Calculated properties

At the DFT-HSE06 level, the intermetallic ScZnIn2 (001) surface (Cmcm) (9.9 Å film) shows a D(E) averaged from about 0.2 eV below to about 0.2 eV above EF of 0.566 states/eV per atom.